## titanite-type AlCaFO4Si
r2SCANh results
electronic dielectric constant: 2.72
minimum optical phonon frequency at q = 0: 94 cm^-1
ω_max(Γ) with LO–TO splitting: 1047 cm^-1

## BiPdS in P213
r2SCAN, from the optical spectrum results
Drude plasma frequency: 2.46 eV

## AgCr4GaS8 in F-43m
HSE06 results
calculated energy gap: 1.8 eV

## GaLi4Mg in P6/mmm
r²SCAN results
ρ(300 K): 17 micro-ohm cm